Within r²SCAN, one nitrogen atom introduced into the amorphous W2C structure (in one cell, at the highest saddle of the easiest endless path, with nearby atoms W 1.88, W 1.96, W 2.15, W 2.16 Å away) (remark: a learned potential made the glass; no mode is imaginary here, as the unstable one also moves the host) is found to have a vibrational frequency of N in the fixed host (lowest of three modes) of 218 cm⁻¹, a vibrational frequency of N in the fixed host (middle of three modes) of 382 cm⁻¹ and a vibrational frequency of N in the fixed host (highest of three modes) of 949 cm⁻¹.
one nitrogen atom introduced into the amorphous Ru70Ta30 structure (in one cell, at the most stable site, with nearby atoms Ta 2.05, Ta 2.09, Ru 2.10, Ta 2.13, Ru 2.14 Å away) was studied in r²SCAN (remark: a learned potential made the glass), where its vibrational frequency of N in the fixed host (lowest of three modes) equals 382 cm⁻¹, its vibrational frequency of N in the fixed host (middle of three modes) equals 538 cm⁻¹ and its vibrational frequency of N in the fixed host (highest of three modes) equals 630 cm⁻¹.